Q: What does HSE06 on r²SCAN geometries give for cubic BN (F-43m) with Cd on 3.12% of the B sites (2.7×10²¹ cm⁻³) (periodic array of neutral dopants, at the undoped r2SCAN lattice, no spin-orbit coupling) (remark: not checked against measurements)?
A: The magnetic moment per dopant is 1 μB, the magnetic moment on Cd is 0.14 μB and the magnetic moment on Cd's neighbors is 0.48 μB.

Q: What does TASK on r²SCAN geometries give for F-43m AlAs with [Ge_Al] = 1.4×10²¹ cm⁻³ (6.25% of Al sites) (periodic charge-neutral doping, pristine r2SCAN lattice constants, SOC not included) (remark: not checked against measurements)?
A: The magnetic moment per dopant is 0.97 μB, the magnetic moment on Ge is 0.21 μB and the magnetic moment on Ge's neighbors is 0.26 μB.

Task: estimate the LAK on r²SCAN geometries result for GaN (P63mc) with Zr on 6.25% of the Ga sites (2.7×10²¹ cm⁻³) (periodic array of neutral dopants, at the undoped r2SCAN lattice, no spin-orbit coupling) (remark: not checked against measurements; dopant states pin the Fermi level, so the carrier count is an estimate).
Answer: magnetic moment per dopant 0.38 μB, magnetic moment on Zr 0.22 μB and magnetic moment on Zr's neighbors -0.02 μB

Task: estimate the LAK on r²SCAN geometries result for α-Ga2O3 (R-3c) with Ce on 6.25% of the Ga sites (2.6×10²¹ cm⁻³) (periodic array of neutral dopants, at the undoped r2SCAN lattice, no spin-orbit coupling) (remark: not checked against measurements; dopant states pin the Fermi level, so the carrier count is an estimate).
Answer: magnetic moment per dopant 0.94 μB, magnetic moment on Ce 0.93 μB and magnetic moment on Ce's neighbors -0.03 μB

Q: What does TASK on r²SCAN geometries give for InGaZnO4 (R3m) with W on 4% of the Ga sites (4.9×10²⁰ cm⁻³) (crystal with Ga and Zn in separate layers, periodic array of neutral dopants, at the undoped r2SCAN lattice, site symmetry 3m, no spin-orbit coupling) (remark: not checked against measurements; another form is close in energy, and other methods may prefer it)?
A: The magnetic moment per dopant is 2.04 μB, the magnetic moment on W is 1.63 μB and the magnetic moment on W's neighbors is 0.06 μB.

Task: estimate the HSE06 on r²SCAN+rVV10 geometries result for 2H-phase MoTe2 (P63/mmc) with 12.5% substitution of Re for Mo (dopant density 1.6×10²¹ cm⁻³) (bulk layered crystal, periodic neutral dopants, undoped r2SCAN+rVV10 lattice, site symmetry mm2, no SOC) (remark: not checked against measurements; another form is close in energy, and other methods may prefer it).
Answer: magnetic moment per dopant 1 μB, magnetic moment on Re 0.44 μB and magnetic moment on Re's neighbors -0.05 μB

Q: What does TASK on r²SCAN geometries give for the P-4m2 phase of GaAlAs2 with carbon substituted for 3.12% of its aluminum atoms (3.4×10²⁰ dopants per cm³) (atomically ordered alloy, neutral dopants on a regular lattice, r2SCAN cell of the dopant-free crystal, SOC off) (remark: not checked against measurements)?
A: The magnetic moment per dopant is 0.81 μB, the magnetic moment on C is 0.13 μB and the magnetic moment on C's neighbors is 0.17 μB.

Task: estimate the TASK on r²SCAN geometries result for cubic ZnS (F-43m) with Ga on 1.56% of the Zn sites (4.0×10²⁰ cm⁻³) (periodic array of neutral dopants, at the undoped r2SCAN lattice, no spin-orbit coupling) (remark: not checked against measurements).
Answer: magnetic moment per dopant 1 μB, magnetic moment on Ga 0.40 μB and magnetic moment on Ga's neighbors 0.34 μB

Task: estimate the r²SCAN on r²SCAN+rVV10 geometries result for 2H-WSe2 (P63/mmc) substitutionally doped with iron to 6.7×10²⁰ cm⁻³ (4.17% of the tungsten sites) (bulk layered structure, periodic neutral dopants, host r2SCAN+rVV10 lattice, Wyckoff site symmetry -6m2, SOC off) (remark: not checked against measurements; another form is close in energy, and other methods may prefer it).
Answer: magnetic moment per dopant 2 μB, magnetic moment on Fe 3.23 μB and magnetic moment on Fe's neighbors 0.33 μB

Task: estimate the TASK on r²SCAN geometries result for gallium-doped ZnSe (F-43m) with a dopant concentration of 3.4×10²⁰ atoms/cm³ (1.56% of the zinc replaced) (periodic charge-neutral doping, pristine r2SCAN lattice constants, SOC not included) (remark: not checked against measurements; its carriers are neither clearly free nor bound).
Answer: magnetic moment per dopant 0.93 μB, magnetic moment on Ga 0.32 μB and magnetic moment on Ga's neighbors 0.24 μB

Task: estimate the TASK on r²SCAN+rVV10 geometries result for 2H-MoSe2 (P63/mmc) with Tc on 4.17% of the Mo sites (6.7×10²⁰ cm⁻³) (bulk layered crystal, periodic array of neutral dopants, at the undoped r2SCAN+rVV10 lattice, site symmetry mm2, no spin-orbit coupling) (remark: not checked against measurements; another form is close in energy, and other methods may prefer it).
Answer: magnetic moment per dopant 1 μB, magnetic moment on Tc 0.58 μB and magnetic moment on Tc's neighbors 0.02 μB

Task: estimate the r²SCAN result for cubic SiC (3C, F-43m) with 6.25% of the silicon atoms replaced by vanadium (3.0×10²¹ cm⁻³) (periodic doping, neutral charge state, lattice vectors held at pristine r2SCAN values, -42m symmetry at the dopant, SOC off) (remark: not checked against measurements; another form is close in energy, and other methods may prefer it).
Answer: magnetic moment per dopant 1 μB, magnetic moment on V 0.96 μB and magnetic moment on V's neighbors -0.08 μB

Q: What does r²SCAN give for α-Ga2O3 (R-3c) with Ce on 1.56% of the Ga sites (6.5×10²⁰ cm⁻³) (periodic array of neutral dopants, at the undoped r2SCAN lattice, no spin-orbit coupling) (remark: not checked against measurements; dopant states pin the Fermi level, so the carrier count is an estimate)?
A: The magnetic moment per dopant is 0.88 μB, the magnetic moment on Ce is 0.79 μB and the magnetic moment on Ce's neighbors is -0.03 μB.

Q: What does r²SCAN give for Zn2SnO4 (P4122) with Mo on 12.5% of the Sn sites (1.5×10²¹ cm⁻³) (periodic array of neutral dopants, at the undoped r2SCAN lattice, no spin-orbit coupling) (remark: not checked against measurements)?
A: The magnetic moment per dopant is 2 μB, the magnetic moment on Mo is 1.68 μB and the magnetic moment on Mo's neighbors is 0.08 μB.